Computed values

With RPBE, we obtain for the (110) chalcopyrite GaAgS<sub>2</sub> surface (remark: on (110), C next to Ga, H to Ga and S) an activation barrier E<sub>a</sub> for dissociating gaseous CH<sub>4</sub> on the surface, calculated with the RPBE functional of 1.935 eV and a transition-state energy E<sub>TS</sub> for dissociative adsorption of CH<sub>4</sub> with the RPBE functional of 1.94 eV. Calculations on BaNdGaO4 (space group P212121) with HSEsol yield a formation energy from the elements of -2.88 eV per atom.